First-principles data

rhombohedral LaGaO3 (R-3c) by r2SCAN+rVV10 -> formation energy per atom -3.04 eV atom⁻¹
TlVO3 (Pbcm) by r2SCAN+rVV10 -> formation energy per atom -2.12 eV atom⁻¹
BiScCa (I4/mmm, no. 139) by revTPSS -> formation energy per atom -0.73 eV atom⁻¹
Pt2ThGe2 (P4/nmm, no. 129) by DFT (r2SCAN) -> formation energy per atom -0.99 eV atom⁻¹
Sr2Na3SbO6 (Fddd, no. 70) by DFT (r2SCAN) -> formation energy per atom -2.21 eV atom⁻¹
NiRh3Al4 (P4/mmm) by DFT (r2SCAN) -> formation energy per atom -1.03 eV atom⁻¹
podlesnoite (BaCa2C2O6F2) by r2SCAN+rVV10 -> formation energy per atom -2.91 eV atom⁻¹
TiZn8Cu16Si7S32 (Cm, no. 8), spin-unpolarized by r2SCANh -> formation energy per atom -0.75 eV atom⁻¹
SrLiN (Pnma, no. 62) by r2SCAN+rVV10 -> formation energy per atom -0.65 eV atom⁻¹
BaSe2O5 (barium diselenite) (P2_1/c, no. 14) by hybrid DFT (HSE06) -> formation energy per atom -1.48 eV atom⁻¹
Tl2GeO3 (Cmc2_1, no. 36) by DFT (r2SCAN) -> formation energy per atom -1.31 eV atom⁻¹
V16SnTi7O32 (I-42m, no. 121) by r2SCAN+U -> formation energy per atom -2.60 eV atom⁻¹
AuKTe (P6_3/mmc, no. 194) by DFT (r2SCAN) -> formation energy per atom -0.77 eV atom⁻¹
Ca2Au4Zn3 (Cmcm) by DFT (r2SCAN) -> formation energy per atom -0.54 eV atom⁻¹
Rb2SiS3 (C2/m, no. 12) by r2SCAN+rVV10 -> formation energy per atom -1.32 eV atom⁻¹
Al13Ag2 (P-3m1, no. 164) by DFT (r2SCAN) -> formation energy per atom 0.00 eV atom⁻¹